DFT results

r²SCAN+rVV10 gives (benzene)(1,3-cyclohexadiene)ruthenium adsorbed on hydroxylated m-ZrO₂(-111) surface (4.5 bridging OH/nm²) (1.33 nm² cell) a shortest distance from the molecule's H to the surface's Zr of 2.76 Å and a net Bader charge of the adsorbed molecule of 0.02 e.